Computed values

1. originally adsorbate-free amorphous Al<sub>2</sub>O<sub>3</sub> following an uptake of 5.4 HCl per nm², removal of one surface atom as AlCl3(g), A = 1.11 nm² per surface cell: RPBE//r²SCAN+rVV10 (remark: not checked against measurements; a rebuilt layer, which a real surface needn't reach; an upper bound; one patch of a glass that a learned potential made) lowest-energy removal cost among the sites examined, any ligands taken off the surface 1.89 eV
2. O adsorbed on clean InP(110), coverage 2.0 nm⁻², removal of one surface atom as In(g), A = 1.47 nm² per surface cell: RPBE//r²SCAN+rVV10 (remark: not checked against measurements; a rebuilt layer, which a real surface needn't reach; an upper bound) lowest-energy removal cost among the sites examined, any ligands taken off the surface 4.33 eV
3. Br-covered Pd(111) at a coverage of 5.1 Br atoms/nm², starting from the clean surface, removal of one surface atom as Pd(g), A = 0.79 nm² per surface cell: r²SCAN+rVV10 (remark: not checked against measurements; an upper bound; its electronic state is in doubt; r2SCAN+rVV10's magnetism here may be an artefact) lowest-energy removal cost among the sites examined, any ligands taken off the surface 5.19 eV
4. initially bare tetragonal SrTiO3(001), TiO2-ended, after adsorbing 14.9 HCl per nm², removal of one surface atom as H2O(g), 1.21 nm² cell: rev-vdW-DF2//r²SCAN+rVV10 (remark: not checked against measurements; a rebuilt layer, which a real surface needn't reach; an upper bound) lowest-energy removal cost among the sites examined, any ligands taken off the surface 0.79 eV
5. O adsorbed on clean GaAs(110), coverage 2.2 nm⁻², removal of one surface atom as AsO(g), A = 1.35 nm² per surface cell: HSE06//r²SCAN+rVV10 (remark: not checked against measurements; a rebuilt layer, which a real surface needn't reach; an upper bound) lowest-energy removal cost among the sites examined, any ligands taken off the surface 4.40 eV
6. initially bare Al(100), after adsorbing 6.3 N per nm², removal of one surface atom as Al(g), 1.27 nm² cell: RPBE//r²SCAN+rVV10 (remark: not checked against measurements; a rebuilt layer, which a real surface needn't reach; an upper bound) lowest-energy removal cost among the sites examined, any ligands taken off the surface 3.52 eV
7. initially bare α-quartz SiO2(0001), closed by siloxane bridges, after adsorbing 7.0 HBr per nm², removal of one surface atom as H2O(g), 1.44 nm² cell: rev-vdW-DF2//r²SCAN+rVV10 (remark: not checked against measurements; a rebuilt layer, which a real surface needn't reach; an upper bound) lowest-energy removal cost among the sites examined, any ligands taken off the surface 0.85 eV
8. GaN(10-10) passivated by one NH<sub>2</sub> on each outermost Ga and one H on each outermost N, with 4.1 HCl per nm² adsorbed, removal of one surface atom as NH3(g), A = 0.99 nm² per surface cell: rev-vdW-DF2//r²SCAN+rVV10 (remark: not checked against measurements; an upper bound) lowest-energy removal cost among the sites examined, any ligands taken off the surface 0.96 eV